amorphous multicomponent oxide with In, Ga and Zn cations in a mole ratio of 10:1:1, In atom (bonded to 6 O; 3.97 Å from the defect) at interstitial H (charge -1; as a hydroxyl; nearest metals In at 2.5 Å, In at 2.7 Å, In at 2.8 Å, Ga at 2.8 Å and Ga at 2.9 Å) / r2SCAN (remark: not checked against measurements; a learned potential made the glass; it may ionize in a larger cell; metals trap two of the electrons, and in HSE06 such forms are almost never as stable as charge +1; without the cell's charged background, about 0.2 eV higher per unit of positive charge; with the core hole its sign may differ) / In 1s BE shift (initial state only) vs. mean In BE of the defect-free film: 0.10 eV / In 1s binding energy shift without final-state effects, relative to the same atom in the absence of the defect: -0.10 eV
amorphous In-Ga-Zn oxide (In:Ga:Zn = 1:3:2), O atom (neighbours Zn at 1.86 Å (which has 2 O), Ga at 1.87 Å (5 O), Zn at 1.97 Å (4 O); 1.79 Å from the defect) at an O vacancy with one H 3.9 Å away (charge 0; as H on metal; the missing O was bonded to 2 Ga and 1 Zn; the metals nearest to the vacant site are Zn at 1.4 Å, Ga at 1.9 Å, Ga at 2.3 Å, Zn at 3.1 Å and Zn at 3.7 Å) / r2SCAN (remark: a learned potential made the glass; this form is never the stable one in HSE06) / local s spin magnetization inside the PAW sphere: 0.004 electrons / p spin population ρ$_{p}$ inside the atom's PAW sphere: 0.070 electrons
interstitial O in amorphous In-Ga-Zn oxide (In:Ga:Zn = 1:2:1) / DD-PBE0 (remark: a learned potential made the glass; not checked against measurements; it may sooner change its charge at most sites; a lower hop is often missed) / standard deviation over sites of the lowest single-hop barrier (charge 0, the O-O bond passes to another pair of O): 0.27 eV
zinc-blende InP (F-43m), In on P's site, charge -1, spin 1/2, about Cs symmetry, nucleus: P with 4 In at 2.54 to 2.57 Å, 4.32 Å from the atom with the most spin / HSE06 / local spin population from Voronoi analysis: 0.040 electrons / integrated s spin density inside the atomic PAW sphere: 0.002 electrons / p contribution to the site's PAW-sphere spin magnetisation: 0.019 electrons / d-projected spin magnetization within the atom's PAW sphere: 0.001 electrons
rhombohedral LaAlO3 (R-3c), Sr on La's site, in the growth that favours it most, with chemical potentials relative to the elements of -4.93 eV for Sr and -7.76 eV for La / r2SCAN with HSE06 band edges (remark: not checked against measurements) / formation energy (charge +1, Fermi level at VBM): 1.35 eV / formation energy (charge -1, Fermi level at VBM): 1.76 eV / E$_{form}$ (E$_{F}$ at midgap): -0.90 eV
SiH$_{2}$I$_{2}$* dissociation to SiH$_{2}$I* and I* on CH$_{3}$CH(CH$_{3}$)O-precovered (4.4 nm⁻²), Si-terminated C54-TiSi$_{2}$(111), in-plane cell area 1.36 nm² / rev-vdW-DF2 (remark: this method missed its lab check on clean surfaces' barriers; the surface itself rearranges; the layer rearranges into a higher form than its reference, and a lower one may exist; the layer has a lower arrangement that the search missed; counts from the reactant's rearranged layer; the top may be too high, as its layer is in a higher form than the reactant's; the search may have missed a lower arrangement of the layer; getting through the layer probably has a higher barrier; no saddle, and the path may rise further) / peak energy of the proposed pathway relative to the adsorbed products at infinite separation: 1.08 eV
sandwich of non-crystalline SiO$_{2}$ between molybdenum (110) slabs enriched in oxygen by 1.8 atoms per nm², Mo atom (bonded to 1 N at 2.14 Å, 8 Mo at 2.58 to 3.19 Å and 1 Si at 2.58 Å; bonded to the added N; in the electrode's outer plane) at N on O's site (1.5 Å outside the electrode's outer plane) in a stack / LAK ΔSCF on r2SCAN geometries (remark: atoms' shifts narrowly missed their lab check; one small model of the interface; the stack has a lower, rebuilt form) / ΔBE (Mo 3d, same atom, with defect minus without): -0.14 eV
PtAl$_{2}$ (#225), Nb-for-Al substitution (Nb$_{\mathrm{Al}}$) / RPBE on r2SCAN geometries (remark: not checked against measurements) / dissolution energy of Nb with elemental bulk Nb and Al as reference states: 1.40 eV
F diffusion along the coincidence interface of Rh(111) with bcc Ta(110), matched at 6:5 surface cells, rotated by 19.5°, Ta strained by -0.4% and -2.4% / PBEsol (remark: the same calculation in r2SCAN missed its lab check; an idealized interface; metastable, as the host can rebuild around the defect; the defect probably lies lower away from the interface) / E$_{seg}$ relative to the most stable bulk Rh site (negative = bound): -1.53 eV
clean Si(001)-2×1, band of the Ge-P stretch of PH2 bonded to Ge (one mode per cell) at the reacting site after the step PH3(g) → PH2* + H* (at the two atoms of one dimer (bare Ge and bare Ge)), 2.4 nm² cell / PBEsol (remark: not checked against measurements; the product may have lower forms) / IR band intensity per simulation cell (electric field along the surface normal): 0.8 km/mol
α-Al$_{2}$O$_{3}$, Si-Cl pair (Si$_{\mathrm{Al}}$–Cl$_{\mathrm{O}}$), charge -1, spin 1/2, about C1 symmetry, nucleus: O with 3 Al at 1.82 to 1.88 Å and 1 Si at 2.03 Å, 2.03 Å from the atom with the most spin / PBEsol on HSE06 geometries / ¹⁷O hyperfine coupling (A$_{xx}$ + A$_{yy}$ + A$_{zz}$)/3: -37.2 MHz / anisotropic ¹⁷O hyperfine coupling constant b (A∥ = a + 2b): -7.76 MHz / nuclear quadrupole coupling constant of ¹⁷O: -1.91 MHz / local spin population from Voronoi analysis: 0.057 electrons
(101)-oriented alpha-cristobalite SiO$_{2}$ with 4.9 Q3 Si-OH surface sites per nm², band of the O-H stretch of weakly hydrogen-bonded OH bonded to Si (the higher in wavenumber of 2 such; 2 modes per cell) at the reacting site before the step O-H* + HfCp(NMe2)3 → O-Hf(C5H5)(NMe2)2* + HNMe2, in-plane cell area of 1.6 nm² / PBEsol / mean bond length ⟨r⟩ of the stretching bonds: 0.979 Å